With r2SCAN+rVV10+SOC, we obtain for Ge substituting for Ga in InGa3PSb3 [R3m] (1 in 12) (remark: doubtful: it includes the strain energy of another functional's geometry) an energy of substitution of 1.25 eV.